Mg4VO5 (I4/m, #87)
functional: r²SCAN+U
mean free path at which the normalized cumulative κph reaches 0.5 at 300 K in r²SCAN+U BTE calculations: 71.1 nm
four-phonon contribution to the total scattering rate of heat-carrying phonons at 300 K (BTE, r2SCAN+U): 6.2 %
enhancement of lattice thermal conductivity by isotopic purification at 300 K (r2SCAN+U): 5.2 %

Mg3NiO4 (Pm-3m, #221)
functional: r²SCAN+U
mean free path at which the normalized cumulative κph reaches 0.5 at 300 K in r²SCAN+U BTE calculations: 197.4 nm
four-phonon contribution to the total scattering rate of heat-carrying phonons at 300 K (BTE, r2SCAN+U): 6.0 %

SnVO4 (Cmmm, #65)
functional: r²SCAN+U
mean free path at which the normalized cumulative κph reaches 0.5 at 300 K in r²SCAN+U BTE calculations: 33.6 nm
four-phonon contribution to the total scattering rate of heat-carrying phonons at 300 K (BTE, r2SCAN+U): 5.5 %

Mg6ZnMnO8 (P4/mmm)
functional: r²SCAN+U
mean free path at which the normalized cumulative κph reaches 0.5 at 300 K in r²SCAN+U BTE calculations: 162.0 nm
four-phonon contribution to the total scattering rate of heat-carrying phonons at 300 K (BTE, r2SCAN+U): 6.3 %

double perovskite Ba2MnMoO6
functional: r²SCAN+U
mean free path at which the normalized cumulative κph reaches 0.5 at 300 K in r²SCAN+U BTE calculations: 9.1 nm
four-phonon contribution to the total scattering rate of heat-carrying phonons at 300 K (BTE, r2SCAN+U): 13.8 %
r2SCAN+U lattice thermal conductivity at 300 K for a grain size of 50 nm, normalized to the bulk value: 73 %

orthorhombic BiCrO3
functional: r²SCAN+U
mean free path at which the normalized cumulative κph reaches 0.5 at 300 K in r²SCAN+U BTE calculations: 1.6 nm
four-phonon contribution to the total scattering rate of heat-carrying phonons at 300 K (BTE, r2SCAN+U): 36.7 %

PbVO3 (P4mm, #99)
functional: r²SCAN+U
mean free path at which the normalized cumulative κph reaches 0.5 at 300 K in r²SCAN+U BTE calculations: 83.8 nm
four-phonon contribution to the total scattering rate of heat-carrying phonons at 300 K (BTE, r2SCAN+U): 9.1 %

monoclinic NiWO4
functional: r²SCAN+U
mean free path at which the normalized cumulative κph reaches 0.5 at 300 K in r²SCAN+U BTE calculations: 38.0 nm
four-phonon contribution to the total scattering rate of heat-carrying phonons at 300 K (BTE, r2SCAN+U): 4.0 %

Y5Mo2O12 (C2, #5)
functional: r²SCAN+U
mean free path at which the normalized cumulative κph reaches 0.5 at 300 K in r²SCAN+U BTE calculations: 10.6 nm
four-phonon contribution to the total scattering rate of heat-carrying phonons at 300 K (BTE, r2SCAN+U): 8.0 %

RaMn2O(PO4)2 (C2)
functional: r²SCAN+U
mean free path at which the normalized cumulative κph reaches 0.5 at 300 K in r²SCAN+U BTE calculations: 14.6 nm
four-phonon contribution to the total scattering rate of heat-carrying phonons at 300 K (BTE, r2SCAN+U): 9.7 %

SrZnMn(PO4)2 (P-1)
functional: r²SCAN+U
mean free path at which the normalized cumulative κph reaches 0.5 at 300 K in r²SCAN+U BTE calculations: 22.8 nm
four-phonon contribution to the total scattering rate of heat-carrying phonons at 300 K (BTE, r2SCAN+U): 8.0 %

K2CoV2O7 (P-421m)
functional: r²SCAN+U
mean free path at which the normalized cumulative κph reaches 0.5 at 300 K in r²SCAN+U BTE calculations: 8.5 nm
four-phonon contribution to the total scattering rate of heat-carrying phonons at 300 K (BTE, r2SCAN+U): 30.6 %

FePO4·H2O (C2/c, #15)
functional: r²SCAN+U
mean free path at which the normalized cumulative κph reaches 0.5 at 300 K in r²SCAN+U BTE calculations: 22.4 nm
four-phonon contribution to the total scattering rate of heat-carrying phonons at 300 K (BTE, r2SCAN+U): 13.9 %

CuTi2O5 (C2/c)
functional: r²SCAN+U
mean free path at which the normalized cumulative κph reaches 0.5 at 300 K in r²SCAN+U BTE calculations: 17.8 nm
four-phonon contribution to the total scattering rate of heat-carrying phonons at 300 K (BTE, r2SCAN+U): 7.6 %

spinel MnFe2O4 (Fd-3m, #227)
functional: r²SCAN+U
mean free path at which the normalized cumulative κph reaches 0.5 at 300 K in r²SCAN+U BTE calculations: 119.4 nm
four-phonon contribution to the total scattering rate of heat-carrying phonons at 300 K (BTE, r2SCAN+U): 4.5 %
enhancement of lattice thermal conductivity by isotopic purification at 300 K (r2SCAN+U): 0.2 %

Bi2NiTcO6 (C2/c, #15)
functional: r²SCAN+U
mean free path at which the normalized cumulative κph reaches 0.5 at 300 K in r²SCAN+U BTE calculations: 24.5 nm
four-phonon contribution to the total scattering rate of heat-carrying phonons at 300 K (BTE, r2SCAN+U): 16.5 %

Zn3Ni3(AsO4)4 (P21/c, #14)
functional: r²SCAN+U
mean free path at which the normalized cumulative κph reaches 0.5 at 300 K in r²SCAN+U BTE calculations: 18.0 nm
four-phonon contribution to the total scattering rate of heat-carrying phonons at 300 K (BTE, r2SCAN+U): 11.8 %

CaCu2O3 (Pmmn, #59)
functional: r²SCAN+U
mean free path at which the normalized cumulative κph reaches 0.5 at 300 K in r²SCAN+U BTE calculations: 18.2 nm
four-phonon contribution to the total scattering rate of heat-carrying phonons at 300 K (BTE, r2SCAN+U): 6.6 %

LiNiVO4 (Imma, #74)
functional: r²SCAN+U
mean free path at which the normalized cumulative κph reaches 0.5 at 300 K in r²SCAN+U BTE calculations: 34.0 nm
four-phonon contribution to the total scattering rate of heat-carrying phonons at 300 K (BTE, r2SCAN+U): 6.0 %

La5V2O12 (C2, #5)
functional: r²SCAN+U
mean free path at which the normalized cumulative κph reaches 0.5 at 300 K in r²SCAN+U BTE calculations: 17.4 nm
four-phonon contribution to the total scattering rate of heat-carrying phonons at 300 K (BTE, r2SCAN+U): 19.0 %

Ni2SiO4 olivine
functional: r²SCAN+U
mean free path at which the normalized cumulative κph reaches 0.5 at 300 K in r²SCAN+U BTE calculations: 59.8 nm
four-phonon contribution to the total scattering rate of heat-carrying phonons at 300 K (BTE, r2SCAN+U): 3.0 %

Dy2MnPdO6 (P21/c, #14)
functional: r²SCAN+U
mean free path at which the normalized cumulative κph reaches 0.5 at 300 K in r²SCAN+U BTE calculations: 52.9 nm
four-phonon contribution to the total scattering rate of heat-carrying phonons at 300 K (BTE, r2SCAN+U): 9.0 %

Cu2NiO2 (C2/c)
functional: r²SCAN+U
mean free path at which the normalized cumulative κph reaches 0.5 at 300 K in r²SCAN+U BTE calculations: 15.1 nm
four-phonon contribution to the total scattering rate of heat-carrying phonons at 300 K (BTE, r2SCAN+U): 16.5 %

Cu2CoSiO5 (C2/m, #12)
functional: r²SCAN+U
mean free path at which the normalized cumulative κph reaches 0.5 at 300 K in r²SCAN+U BTE calculations: 63.0 nm
four-phonon contribution to the total scattering rate of heat-carrying phonons at 300 K (BTE, r2SCAN+U): 11.8 %